Calculated properties

InBSb2(11-20) surface (P3m1), t_film = 4.0 Å by DFT-HSE06 => calculated band gap 1.2 eV
ilmenite-type ZnGeO3 (R-3) by DFT-HSE06 => calculated largest gap near EF 4.446 eV, calculated HOMO-LUMO gap 4.446 eV